DFT results

The reaction Si-Si + HF → Si-F + H-Si of one molecule with one Si-Si bond in amorphous SiO_x network with stoichiometry x = 1.75 (represented by Si40O70) (at one 2.35 Å bond picked for a low product, with the attacked Si bonded to 3 O and 1 Si, and the leaving Si to 3 O and 1 Si at angles of 106°, 111° and 113° to the bond) was studied in rev-vdW-DF2 on r2SCAN+rVV10 geometries (remark: not checked against measurements; the glass is a bond-switching model), where its pre-reactive complex energy relative to the separated reactants (free molecule and empty glass) equals -0.42 eV.
Te-doped t-ZrO2 (P42/nmc, 3.12% Te on cation sites) (relaxed lattice parameters and positions (zero stress), one Zr31TeO64 SQS, no configurational averaging) was studied in r2SCAN+rVV10 (remark: not checked against measurements), where its theoretical E_g (counting any defect levels) equals 3.58 eV.
Within r2SCAN+rVV10 with PBEsol's Born charges and ε∞, a (100) superlattice of anatase TiO2 and ZrO2 (2 and 1 cation planes in turn, stress-free, space group C2/m, the ideal anatase cell's axes, single domain at 0 K and fixed strain) (remark: this method missed its lab check) is found to have an out-of-plane ε_r between E = ±1 MV/cm of 54.6, an electric-field-induced polarisation along the stacking direction at 1 MV/cm of 4.75 μC/cm2 and a stored energy density U at 1 MV/cm along the stacking direction of 2.35 J/cm³.
Within rev-vdW-DF2, substitutional F at the Rh site 0.2 Å below the Al/Rh-terminated RhAl(110) surface (F moves off-site on relaxation) (remark: this method missed its lab check on pure metals) is found to have a F_Rh defect formation energy with chemical potentials fixed by gas-phase HF minus ½ H2 for F and the elemental solid for Rh of 0.36 eV and an energy of the impurity at this site relative to the same kind of site 4.3 Å deep (negative means more stable here) of -2.67 eV.